{"formula": "SrPd₂F₈", "sg": "C2/m", "xc": "r2SCAN", "bulk over shear modulus": 2.65, "longitudinal sound speed [km/s]": 3.48, "transverse sound speed [km/s]": 1.74, "mean sound speed [km/s]": 1.95, "Debye temperature [K]": 235, "minimum lattice thermal conductivity [W/(m K)]": 0.63}
{"formula": "HfCo4Ga", "sg": "F-43m", "xc": "r2SCAN", "states at the Fermi level per eV per atom of its element (Hf 5d)": 0.74, "states at the Fermi level per eV per atom of its element (Co 3d)": 1.57, "states at the Fermi level per eV per atom of its element (Ga 4s)": 0.047, "states at the Fermi level per eV per atom of its element (Ga 4p)": 0.86}
{"formula": "Ni₃As", "sg": "I-4", "xc": "r2SCAN", "reflectance (450 nm) [%]": 46, "reflectance (550 nm) [%]": 53, "reflectance (633 nm) [%]": 57, "reflectance (650 nm) [%]": 57}
{"formula": "CuCoO3", "sg": "R-3", "xc": "r2SCAN+U", "nearest neighbours (Co–O) [Å]": 1.90, "nearest neighbours (Cu–O) [Å]": 1.94}